First-principles data

According to DFT (LDA), VMoN2 (space group Pmm2, no. 25) (remark: doubtful: it includes the strain energy of another functional's geometry) has an energy of mixing from MoN and VN in the P-6m2 structure of -19.08 meV/atom.